crystal & space group & system & functional & result \\
\hline
(110)-oriented BPC$_2$ surface & P222$_1$ & 8.6 Å thick film & vdW-DF-cx & calculated band gap 0.36 eV \\
ThCr2Si2-type BaRu$_2$As$_2$ & - & Ga$_\text{As}$ defect, 1 out of 10 & r2SCAN & lattice constant a 4.203 Å; lattice constant c 12.13 Å; mean distance from the doped site to its 4 nearest neighbours 2.450 Å; change in volume per atom -0.279 % \\